DFT results

* Tl3Cu5O4 (Cm): rSCAN theoretical minimum direct band gap 0.580 eV
* ZnHgSSe (R3m, No. 160), +3% biaxial strain in the (0001) plane, other dimensions held: HSE06@PBE theoretical minimum direct band gap 1.038 eV
* TaPb<sub>2</sub>ScO<sub>6</sub> (P4/mmm, No. 123), started as P4/mmm: DFT-PBE theoretical minimum direct band gap 2.135 eV
* GaBP<sub>2</sub> (R3m, No. 160): DFT-r2SCAN theoretical minimum direct band gap 1.517 eV